At the r²SCAN level, tetragonal U2NiSb4 (uranium nickel antimonide) in P-4m2 shows a net spin moment of 0.00 μ_B/atom. According to r2SCAN+rVV10, monoclinic InVO4 in C2/m has a net spin moment of 0.00 μ_B/atom. According to r²SCAN, rhombohedral BiSc6O12 (bismuth scandium oxide) in R-3 (remark: the magnetic order is undecided) has a net spin moment of 0.05 μ_B/atom. According to r²SCAN, M'-yttrium tantalate has a net spin moment of 0.00 μ_B/atom.